Calculated properties

Formula & Space group & System & Functional & Remark & Energy of formation [eV/atom] & experimental value \\
\hline
CrTa$_2$Si$_6$ & C222, #21 & - & DFT (PBE) & - & -0.38 & - \\
ordered In$_{0.75}$Ga$_{0.25}$P & Cm, #8 & - & PET-MAD-S 1.6 (machine-learned potential) & - & -0.39 & - \\
CoNiO$_2$ & R$\bar{3}$m, #166 & - & SCAN & doubtful: it includes the strain energy of another functional's geometry & -1.23 & - \\
WNb$_3$TaC$_5$ & R3m, #160 & - & DFT (PBE) & - & -0.48 & - \\
Bi$_2$SeTe$_2$ & R$\bar{3}$m, #166 & - & DFT-LDA & doubtful: it includes the strain energy of another functional's geometry & -0.27 & formation enthalpy -112 kJ/mol \\
ordered PtGe$_{0.125}$Si$_{0.875}$ & Pm, #6 & - & LAK & doubtful: it includes the strain energy of another functional's geometry & -0.57 & - \\
VSiC$_2$ & P3m1, #156 & - & PET-OMat-S (machine-learned potential) & - & 0.02 & - \\
TaCsS$_3$ & P6$_3$mc, #186 & - & r2SCAN+rVV10 & doubtful: it includes the strain energy of another functional's geometry & -1.41 & - \\
GeSn$_2$C$_3$ & C2/m, #12 & - & PET-OMAD-S (machine-learned potential) & - & 0.88 & - \\
SnTeSe & - & 2D form & MACE-MPA-0 (machine-learned potential) & - & -0.22 & - \\
Cr$_4$TiC$_5$ & R$\bar{3}$m, #166 & - & DFT (PBEsol) & - & -0.13 & - \\
SnGeBi$_2$Te$_5$ & R3m, #160 & - & r2SCAN+rVV10 & doubtful: it includes the strain energy of another functional's geometry & -0.20 & - \\
In$_3$PAs$_2$ & C222$_1$, #20 & - & r2SCAN meta-GGA & - & -0.38 & - \\
TiSnS3Se & P3m1 & - & DFT-LDA & doubtful: it includes the strain energy of another functional's geometry & -0.95 & - \\
Au2In3Sb & R3m & - & DFT (PBE) & doubtful: it includes the strain energy of another functional's geometry & -0.17 & - \\
PtGe2 & Pnnm & - & PET-OMat-S (machine-learned potential) & - & -0.35 & - \\
RuCoSi$_2$ & P4mm, #99 & - & PET-OMat-S (machine-learned potential) & - & -0.43 & - \\
NbTaAg$_2$O$_6$ & R3, #146 & - & DFT (PBEsol) & doubtful: it includes the strain energy of another functional's geometry & -2.04 & - \\
NbBiLi$_2$S$_6$ & R$\bar{3}$, #148 & - & PET-OMat-S (machine-learned potential) & - & -0.54 & - \\
BaCa2P2 & Cmc21 & - & MACE-MPA-0 (machine-learned potential) & - & -1.09 & - \\
Cd$_2$SrP$_2$ & P$\bar{3}$m1, #164 & - & AM05 & - & -0.59 & - \\
Ti$_3$WHfC$_5$ & R3m, #160 & - & r2SCAN meta-GGA & doubtful: it includes the strain energy of another functional's geometry & -0.85 & - \\
NbWAl10 & P312 & - & DFT (PBE) & - & -0.19 & - \\
Mn$_3$Lu$_2$Sb$_3$O$_{14}$ & C2/m, #12 & - & PBE+U & - & -2.46 & - \\
Al$_2$RhCo & P4/mmm, #123 & - & AM05 & doubtful: it includes the strain energy of another functional's geometry & -0.83 & - \\
SnAlAu$_5$Ag & R3m, #160 & - & PET-OMat-S (machine-learned potential) & - & -0.10 & - \\
AlInTi$_6$C$_2$ & P4/mmm, #123 & - & DFT (PBEsol) & - & -0.64 & - \\
TaLuO$_4$ & P$\bar{4}$m2, #115 & - & DFT (PBE) & - & -3.01 & - \\
4H-SnS2 & P63mc & - & PET-OMAD-S (machine-learned potential) & doubtful: it includes the strain energy of another functional's geometry & -0.44 & SnS2 (P-3m1): formation enthalpy -0.532 eV/atom (298 K) \\
InGa$_5$N$_6$ & C2/m, #12 & - & PET-OMat-S (machine-learned potential) & - & 0.04 & - \\
GaAl2As3 & Cm & Cm order with 39% unlike pairs & DFT (PBE) & - & -0.45 & - \\
CoAuCuIn & F-43m & - & PET-OMat-S (machine-learned potential) & - & 0.08 & - \\